* Zn, (10-10) film, about 11 Å thick: DFT (PBEsol) a 2.586 angstrom, length of lattice vector b 4.909 angstrom, mean nearest-neighbour (NN) spacing 2.586 angstrom, thickness d from the bottommost to the topmost atom 9.331 angstrom
* rhombohedral BiAlO3, Bi-site Pb, sublattice concentration 1/8: DFT (PBEsol) a 5.363 angstrom, unit-cell edge length c 13.21 angstrom, avg. dopant–NN distance (6 neighbors) 2.434 angstrom, atomic volume change ΔΩ/Ω_0 -0.271 %
* Si2CGe (Pmc21): DFT (r2SCAN) a 3.441 angstrom, length of lattice vector b 6.092 angstrom, unit-cell edge length c 5.724 angstrom
* Li4MgHg2Ge (#160), Hg-site Ag (8-fold site), sublattice concentration 1/8: DFT (PBEsol) a 4.538 angstrom, unit-cell edge length c 22.85 angstrom, avg. dopant–NN distance (8 neighbors) 2.753 angstrom, atomic volume change ΔΩ/Ω_0 -0.961 %
* In2AlP3 (#119), In-site Ga, sublattice concentration 1/10: DFT (PBEsol) a 4.037 angstrom, unit-cell edge length c 17.11 angstrom, avg. dopant–NN distance (4 neighbors) 2.374 angstrom, atomic volume change ΔΩ/Ω_0 -1.524 %
* sulvanite-type Cu3TaS4 (P-43m), Co substituting for Cu, 1 in 12: DFT (PBEsol) a 5.429 angstrom, avg. dopant–NN distance (4 neighbors) 2.256 angstrom, atomic volume change ΔΩ/Ω_0 -0.629 %
* LiY3S3Se2 (#189): DFT (PBEsol) a 9.078 angstrom, unit-cell edge length c 4.244 angstrom, ρ_calc 2.894 g/cm^3, mean nearest-neighbour (NN) spacing 2.483 angstrom, mean bond length at the Se site for 3-fold coordination 2.752 angstrom
* zirconium nitride (#194), +1.5% biaxial strain in the (0001) plane: DFT (PBEsol) a 3.213 angstrom, unit-cell edge length c 5.405 angstrom
* GeSiN2O (#8), Si-site Al, 25% Al-doped: DFT (PBEsol) a 5.705 angstrom, length of lattice vector b 9.286 angstrom, unit-cell edge length c 5.064 angstrom, avg. dopant–NN distance (4 neighbors) 1.827 angstrom, atomic volume change ΔΩ/Ω_0 3.761 %
* α-MoSi2 (I4/mmm): DFT (PBEsol) a 3.192 angstrom, unit-cell edge length c 7.825 angstrom [experiment: a = 3.21, c = 7.88 Å (MoSi2 type (C11b))]
* ZrTiSi2 (Pmn21), Hf substituting for Zr, 25% Hf: DFT (PBE) a 3.724 angstrom, length of lattice vector b 6.756 angstrom, unit-cell edge length c 5.175 angstrom, avg. dopant–NN distance (7 neighbors) 2.767 angstrom, atomic volume change ΔΩ/Ω_0 -0.488 %
* AlBNP (#187): PBE+D3(BJ) a 3.157 angstrom, unit-cell edge length c 6.515 angstrom, ρ_calc 2.445 g/cm^3, mean nearest-neighbour (NN) spacing 1.823 angstrom, mean bond length at the Al site for 3-fold coordination 1.823 angstrom
* Zr2CSi (#26): DFT (PBEsol) a 3.391 angstrom, length of lattice vector b 5.028 angstrom, unit-cell edge length c 6.720 angstrom
* SrF2 (Pnma), S substituting for F (3-fold site), 1 in 16: DFT (PBEsol) a 6.391 angstrom, length of lattice vector b 3.834 angstrom, unit-cell edge length c 7.484 angstrom, avg. dopant–NN distance (3 neighbors) 2.846 angstrom, atomic volume change ΔΩ/Ω_0 5.133 %
* Cd2GeSiO6 (#146): DFT (r2SCAN) a 5.000 angstrom, unit-cell edge length c 15.01 angstrom
* SRO (#74): DFT (r2SCAN) a 5.527 angstrom, length of lattice vector b 7.812 angstrom, unit-cell edge length c 5.621 angstrom